First-principles data

Task: estimate the SevenNet-l3i5 (machine-learned potential) result for a neutral N-on-C antisite (next to 6 Ta) in Ta4WC2N3 (P3m1) (40-atom cell, from the pure elements).
Answer: defect formation energy -2.3 eV

Task: estimate the HISS result for the (010) face of orthorhombic Cl2SiSr3 (Immm, orthorhombic) (13.2 Å slab) (remark: doubtful: it includes the strain energy of another functional's geometry).
Answer: E_surf 0.2 J m⁻²

As measured, HgTe (zincblende, F-43m) has a band gap of 0.0 eV (298 K, zero-gap, direct).
Task: estimate the HISS result for cinnabar-type HgTe.
Answer: computed widest band gap in the vicinity of the Fermi level 1.709 eV and computed E_gap (HOMO-LUMO) 1.709 eV

Task: estimate the DFT-PBEsol result for a neutral H_i center in monoclinic IrNi4Pd3Si8 (Cm, monoclinic) (32-atom supercell, referenced to the pure elements).
Answer: defect formation energy 0.7 eV

Q: What does r²SCAN+D3(BJ) give for rhombohedral IrTi3Zr2 (R-3m, rhombohedral)?
A: The average DOS within approximately ±0.4 eV of the Fermi level is 1.076 states/eV per atom.

Task: estimate the DFT-PBEsol result for monoclinic Ge3Ni2Pd2Ru4Si5 (Cm, monoclinic).
Answer: heat of formation -0.5 eV atom⁻¹

Q: What does r²SCAN+SOC give for Y2CuAl3 (Cm)?
A: The atomic volume is 20 Å^3/atom.

Q: What does DFT-HSE06 give for a 2D slab of GeTe3Ti (remark: doubtful: a missing or small moment may come from starting with too little spin, or none)?
A: The average DOS within approximately ±0.4 eV of the Fermi level is 0.536 states/eV per atom.

Q: What does PBEsol+SOC give for tetragonal Pd2PuSi2 (I4/mmm, tetragonal) (remark: not the ground state)?
A: The net magnetization is 0.9 μB per atom.

Q: What does DFT-HSE06 give for an As_Ta center in D022 Pd3Ta (I4/mmm, tetragonal) (1 of 9 replaced)?
A: The average DOS within approximately ±0.4 eV of the Fermi level is 0.286 states/eV per atom.

Task: estimate the DFT-PBEsol result for a neutral V_O center (site 1 of 3) in monoclinic CuO8P2Sr2 (C2/m, monoclinic) (periodic cell with 26 atoms) (remark: not the ground state).
Answer: total magnetization of the cell 2 Bohr magnetons and maximum local spin moment 0.548 Bohr magnetons

Task: estimate the HISS result for a neutral Ge_i center in tetragonal Ge3La2MgNi4 (P-4m2, tetragonal) (periodic cell with 30 atoms) (remark: doubtful: a label or description may not fit the structure that was computed).
Answer: average DOS within approximately ±0.4 eV of the Fermi level 0.397 states/eV per atom

Q: What does r²SCAN+rVV10 give for a neutral Ga_i center in triclinic Ga2In3P4Sb (P1, triclinic) (40-atom supercell, referenced to the pure elements) (remark: doubtful)?
A: The defect formation energy is 2.7 eV.

Task: estimate the r²SCAN+D3(BJ)+SOC result for the (101) face of tetragonal Ag4Sn (I4/m, tetragonal) (3.5 Å slab) (remark: doubtful: it includes the strain energy of another functional's geometry).
Answer: E_surf 1.2 J m⁻²

Q: What does DFT-PBEsol give for the (100) face of tetragonal ordered GaP0.8As0.2 (I-4m2, tetragonal) (5.8 Å slab)?
A: The E_surf is 0.9 J m⁻².

Q: What does TM give for tetragonal BiCa2NZn (P4/mmm, tetragonal)?
A: The average DOS within approximately ±0.4 eV of the Fermi level is 0.131 states/eV per atom.

Task: estimate the DFT-HSE06 result for triclinic AgCl5FFrSn (P1, triclinic).
Answer: B0 9 GPa

Q: What does PBEsol+DMFT give for the (100) face of tetragonal Al2Ni2Sc (P4/nmm, tetragonal) (3.8 Å slab)?
A: The maximum PM-phase persistent d-shell moment is 0.025 Bohr magnetons, the largest instantaneous d-shell magnetic moment is 0.953 Bohr magnetons and the mass enhancement factor is 1.070.

Task: estimate the DFT-PBEsol result for the (001) surface of Hf2WTiO8 (Immm) (10.1 Å film) (remark: doubtful).
Answer: E_surf 0.8 J m⁻²

Q: What does DFT-HSE06 give for a Nb_Mo center in tetragonal CoMoRuTi3 (P4mm, tetragonal) (1 of 4 replaced)?
A: The average DOS within approximately ±0.4 eV of the Fermi level is 0.522 states/eV per atom.

Q: What does DFT-PBEsol give for a film with its surfaces parallel to the (10-11) planes of B2Hf (≈15-Å-thick layer)?
A: The unit-cell parameter a is 3.127 Å, the unit cell dimension b is 8.768 Å, the mean NN distance is 2.010 Å and the thickness d from the bottommost to the topmost atom is 13.27 Å.

Task: estimate the r²SCAN+rVV10 result for orthorhombic Al4CoTi (Amm2, orthorhombic).
Answer: average DOS within approximately ±0.4 eV of the Fermi level 0.531 states/eV per atom

Task: estimate the DFT (LDA) result for the (100) face of tetragonal CdSeTe2Zn2 (I-4m2, tetragonal) (10.7 Å slab).
Answer: conduction band minimum below the vacuum level 4.3 eV

Task: estimate the DFT-r2SCAN result for Ga substituting for Al in BaAl (R-3m) (1 in 14).
Answer: unit-cell parameter a 4.565 Å, c-axis lattice parameter 28.02 Å, ⟨d⟩ from the doped site to its 3 NNs 2.601 Å and atomic volume change ΔΩ/Ω0 -0.670 %

Task: estimate the DFT-HSE06 result for orthorhombic HfO8TiZr2 (C222, orthorhombic).
Answer: heat of formation -3.6 eV atom⁻¹

Q: What does PET-OMAD-S (machine-learned potential) give for the (11-20) face of rhombohedral InSbSe2 (R-3m, rhombohedral) (6.2 Å slab)?
A: The E_surf is 0.5 J m⁻².

Task: estimate the mBEEF result for a neutral V_Zn center in cubic HfIr2Zn (Fm-3m, cubic) (periodic cell with 32 atoms) (remark: doubtful).
Answer: average DOS within approximately ±0.4 eV of the Fermi level 0.269 states/eV per atom

Q: What does DFT-HSE06 give for a neutral S vacancy in Pb4SSe3 (P21/m) (32-atom cell, from the pure elements)?
A: The defect formation energy is 2.2 eV.

Task: estimate the HSE06+D3(BJ) result for a 2D slab of trigonal FIrS (P3m1, trigonal) (2 monolayers).
Answer: computed direct band gap 2.591 eV

Q: What does BEEF-vdW give for the (110) face of cubic IrRhSiZn (F-43m, cubic) (10.4 Å slab)?
A: The average DOS within approximately ±0.2 eV of the Fermi level is 0.391 states/eV per atom.

Task: estimate the DFT-PBEsol result for the (010) face of monoclinic Mn3O6Re (P21/c, monoclinic) (7.8 Å slab) (remark: not the ground state; doubtful).
Answer: average DOS within approximately ±0.2 eV of the Fermi level 0.377 states/eV per atom and spin polarization ratio near the Fermi energy -31.49 %

Q: What does DFT-r2SCAN give for In substituting for Ag in Zr2Ag (I4/mmm) (20% In) (remark: doubtful: it relaxed to a cell whose proportions differ from the given one's by over 8%)?
A: The average DOS within approximately ±0.4 eV of the Fermi level is 0.799 states/eV per atom.